Computed values

MgZn2Te3 (space group Imm2), (100) surface, 6.5 Å film
functional: r²SCAN
average nearest-neighbor distance: 2.627 Å
height difference between the highest and lowest nuclei in the film: 4.809 Å
smallest interatomic separation: 2.576 Å

Sc$_{2}$GeHfO$_{7}$ (space group Cm, No. 8), (0 1 0) facet, 8.8 Å thick film
functional: r²SCAN
average nearest-neighbor distance: 1.876 Å
height difference between the highest and lowest nuclei in the film: 7.928 Å
smallest interatomic separation: 1.728 Å

In$_{2}$GaP$_{2}$As (space group Imm2, No. 44), (0 1 0) facet, 6.1 Å thick film
functional: r²SCAN
average nearest-neighbor distance: 2.455 Å
height difference between the highest and lowest nuclei in the film: 4.342 Å
smallest interatomic separation: 2.402 Å

TaW2Ge2Si4 (space group Cm), (010) surface, 4.6 Å film
functional: GGA-PBEsol
average nearest-neighbor distance: 2.530 Å
height difference between the highest and lowest nuclei in the film: 3.240 Å
smallest interatomic separation: 2.466 Å